Computed values

With r2SCAN+rVV10, we obtain for the band of the C-H stretch of CH bonded to two C and Ir (mixed with the antisymmetric C-H stretch of CH2 bonded to two C; 5 modes per cell) at the reacting site after the step O-H* + Ir(EtCp)(cod) → O-Ir(cod)* + EtCpH (cod = 1,5-cyclooctadiene) on α-cristobalite SiO2(101) with 4.9 single silanols per nm² (1.6 nm² cell) (remark: such values missed their lab check in r2SCAN+rVV10; the product may have lower forms) an intensity-weighted mean harmonic frequency of 3059 1/cm, an anharmonicity-corrected wavenumber (Morse model) of 2926 1/cm and a harmonic freq. (deuterated, H → D) of 2263 1/cm.